DFT results

- clean W(110), tetrakis(tert-butoxo)hafnium adsorbed on a full inhibitor layer of butanal (bound by butanal → C4H7O* + ½ H2; 4.0 per nm²), 1.48 nm² cell: transition-state theory on optB88-vdW//r2SCAN+rVV10 (remark: not checked against measurements; with estimated vibrations) log10 of the rate constant for non-dissociative desorption in s⁻¹ at 150 °C 9.7, log10 of the rate constant for non-dissociative desorption in s⁻¹ at 250 °C 11.9
- amorphous HfO2 with 6.7 OH per nm², reaction O-[C4H12NSi]* + Hf(NMe2)4 → O-Hf(NMe2)3* + [C4H12NSi]NMe2 (Hf(NMe2)4 = tetrakis(dimethylamido)hafnium) at a full inhibitor layer of bis(dimethylamino)dimethylsilane (bound by SiMe2(NMe2)2 + H* → SiC4H12N* + C2H7N; 1.7 per nm²), 1.19 nm² cell: rev-vdW-DF2//r2SCAN+rVV10 (remark: not checked against measurements; one patch of a glass that a learned potential made; other bonds change too) reaction energy to the adsorbed products, relative to the separated reactants 0.34 eV, overall reaction energy, separated reactants to separated products -0.28 eV
- Ru(tmm)(CO)3/H2O thermal ALD process for Ru on Ru(0001), doses: 10 Pa for 2 s then 100 Pa for 10 s, with 5 s purges, tmm: trimethylenemethane: a mean-field microkinetic model on rev-vdW-DF2 (worse than guessing on published processes) (remark: this model missed its lab check; the model has no sink for the precursor's carbon, so any that stays limits growth; self-limited growth; the precursor alone deposits more if its residues can form a compound) net number of Ru atoms deposited per unit area per cycle at 400 °C 5.2 atoms/nm²
- the reaction CH3C(O)CHC(CH2)O* + O* → CH2C(O)CHC(CH2)O* + OH* on Mo(321): r2SCAN+rVV10//rev-vdW-DF2 (remark: not checked against measurements) ΔrE for separately adsorbed species 0.40 eV
- Cd-substituted m-phase HfO2 (P21/c) with a Cd cation fraction of 6.25% and a compensating O-vacancy fraction of 3.12%, stress-free, one quasi-random Hf30Cd2O62 cell: DFT (LDA) (remark: not checked against measurements) pseudocubic lattice parameter, shortest axis 5.072 Å, length of the middle pseudocubic axis 5.123 Å, pseudocubic long-axis length 5.244 Å
- cubic HfN [Fm-3m], vacancies created by randomly removing Hf atoms, 12.0 per 100 lattice sites, or 24% of the Hf sites: DFT-PBEsol density 11.0 g/cm^3, volume dilatation referred to a perfect lattice of as many sites (uncertain by no less than 0.5 percentage points) -0.1 %
- amorphous Si3N4 bearing fluorine and NH in a rearranged geometry, one impact of a neutral 25 eV Ar atom, incident along the normal, on a line that passes 0.33 Å from H 1.0 Å below the top and 0.78 Å from N 1.8 Å below the top, slab at 0 K, at the moment of the greatest force on the projectile: r2SCAN molecular dynamics (remark: the total energy wasn't well conserved; one trajectory, not a mean; a learned potential made the glass) projectile kinetic energy Ek 13.32 eV
- otherwise H-covered Si(001)-2×1, with its top layer of Ge, band of the symmetric B-H stretch of BH2 bonded to two Ge (one mode per cell) at the reacting site after the step B2H6(g) → BH3* + BH3(g) (at the two atoms of one dimer (bare Ge and bare Ge)), 2.4 nm² cell: DFT-PBEsol (remark: not checked against measurements; the product may have lower forms) out-of-plane IR intensity per cell 17 km/mol